First-principles data

According to r2SCAN+rVV10, ordered Mg$_{0.25}$Cd$_{0.75}$Se [P-43m, no. 215] has a density of 5.06 g/cm³, an energy above the convex hull of competing phases of 8 meV atom⁻¹ and a cohesion energy of 2.98 eV/atom.
According to r²SCAN, Sn$_2$Sc$_4$N$_3$ [P-3m1, no. 164] has a net spin moment of 0.00 Bohr magnetons per atom.
According to HSE06, zinc nitrate [Pa-3, no. 205] has a net spin moment of 0.00 Bohr magnetons per atom.
According to r²SCAN, ZnMoO4 [Cmcm] has a mean surface energy of the equilibrium morphology of 0.42 J m⁻², an area fraction of the dominant facet family in the Wulff shape of 50 %, a flatness of the Wulff polyhedron of 1.44, an elongation of the Wulff shape of 1.35, a Wulff shape sphericity Ψ of 0.86 and a formation energy at a particle size of 5 nm of -1.920 eV/atom.
At the r2SCAN+rVV10 level, the (100) surface of Ti$_3$Mg$_2$Se$_8$ [P2$_1$3, no. 198] shows a surface formation energy of 0.36 J m⁻².
According to r2SCAN+rVV10, protactinium pentachloride [C2/c, no. 15] has a formation energy from the elements of -2.16 eV/atom. Measurements on it find a formation enthalpy of -1145 kJ/mol (single crystal, 298 K).
According to r2SCAN+rVV10, ScLiS$_2$ [Pmmn, no. 59] has a bulk elastic modulus of 61 GPa.
At the r²SCAN level, the (01-18) surface of GaAlTe2 [R3m] (remark: may be polar) shows a surface formation energy of 0.37 J m⁻².
According to PBEsol, with faces that a learned potential relaxed and DFT didn't, Tl$_2$TeO$_6$ [P4$_2$/mnm, no. 136] (face: (0 0 1)) has a nanoparticle formation energy ΔE$_f$ at a size of 5 nm, using slab models relaxed only with a machine-learned interatomic potential of -0.724 eV/atom.
According to r²SCAN, AlGaZnCdSbAsS$_2$ [P2$_1$, no. 4] has a shallow-donor binding energy in the hydrogenic effective-mass approximation of 15.8 meV, an effective donor Bohr radius a$_D$ of 41.4 Å and a static dielectric constant for point-charge screening of 11.0.
According to r²SCAN, OsAc$_5$S$_4$ [I4/m, no. 87] has a maximum magnetic moment on an individual atom of 0.09 μB, a magnetisation μ$_{0M}$ of 0.07 T and a magnitude of the spin polarisation P at the Fermi energy of 2 %.
At the r²SCAN level, Sc3TiC2 [R-3m] shows a formation energy from the elements of -0.59 eV/atom.
At the r²SCAN level, the (310) surface of LiNa$_{14}$ [I4/m, no. 87] shows a workfunction of 2.90 eV.
According to HSE06, IrN$_6$F [Pnma, no. 62] has a computed energy band gap of 1.33 eV.
According to r²SCAN, Hf3MoO9 [P-1] has a net spin moment of 0.00 Bohr magnetons per atom.
According to r²SCAN, the (210) surface of Ga$_2$CoMg [Pnma, no. 62] (no spin) has a workfunction of 4.15 eV.